IrLi₃Na₂O₆ (C2/m) by r2SCAN meta-GGA => net moment 0.17 μB/atom
Zn₄MgCa₂Si₃ (P4̄m2) by r2SCAN meta-GGA => energy of formation -0.33 eV/atom
Mg₂Sr₂As₃ (C2/m) by r2SCAN+rVV10 => gap slope with pressure -1.7 meV/GPa, computed gap slope with log volume 0.09 eV, computed least direct gap slope with log volume -0.25 eV, hydrostatic bulk modulus 50.4 GPa
FeSn2F6 (P-1) by r2SCAN+U+rVV10 => electrons per atom (filled shells, Fe 3d) 6.1, band centre from the valence band top (filled shells, Fe 3d) -3.28 eV, electrons per atom (filled shells, Sn 5s) 1.8, band centre from the valence band top (filled shells, Sn 5s) -3.71 eV, electrons per atom (filled shells, Sn 5p) 0.8, band centre from the valence band top (filled shells, Sn 5p) -4.57 eV
Ni(NH3)2Br2 (C2/m) by r2SCAN+U+rVV10 => distance to the next valence band of its spin 0.13 eV
Ni₂ZnO₄ (I4₁/amd) by r2SCAN+U shifted to the HSE06 gap => refractive index at long wavelengths 2.58, electronic permittivity 6.68, refractive index at 589 nm 3.47, birefringence at long wavelengths 0.278, birefringence at 589 nm 0.713, onset of direct absorption at 1 per μm 1.99 eV
CsBrF6 (R-3) by r2SCAN meta-GGA => bulk modulus 14 GPa
CuPdGaO4 (Imma) by r2SCAN shifted to the HSE06 gap => refractive index at 589 nm (along a) 4.59, refractive index at 589 nm (along b) 3.26, refractive index at 589 nm (along c) 3.86
ordered Cs₀.₄Rb₀.₆Cl (C2/m) by r2SCAN+rVV10 => field gradient Vzz (Cs) -0.51 ×10²¹ V/m², field gradient's asymmetry (Cs) 0.90, quadrupole coupling size (Cs) 0.042 MHz, highest NQR line (Cs) 0.008 MHz
CuLi₂NaF₆ (R3) by r2SCAN meta-GGA => field gradient Vzz (Na) 0.34 ×10²¹ V/m², field gradient's asymmetry (Na) 0.00, quadrupole coupling size (Na) 0.851 MHz, highest NQR line (Na) 0.426 MHz, field gradient Vzz (Cu) 0.168 ×10²¹ V/m², field gradient's asymmetry (Cu) 0.00
TbCuSO₇H₃ (Pnma) by r2SCAN meta-GGA => shear modulus 38.7 GPa, Young's modulus 101 GPa, Poisson ratio 0.30, density 4.46 g/cm³, hydrostatic bulk modulus 84.9 GPa, universal anisotropy index 0.08
WNi4 (I4/m) by r2SCAN meta-GGA => bulk modulus 263 GPa